Ge4Si (C2/m)
functional: GGA-PBEsol
unit-cell parameter a: 13.20 angstrom
unit-cell edge length b: 3.991 angstrom
lattice constant c: 9.752 angstrom

NiPt (R$\bar{3}$m), Fe dopant on a Pt site, 1 out of 16
functional: LDA
unit-cell parameter a: 2.654 angstrom
lattice constant c: 12.40 angstrom
average nearest-neighbor distance at the 12-coordinate dopant site: 2.564 angstrom
relative change in volume per atom: -1.025 %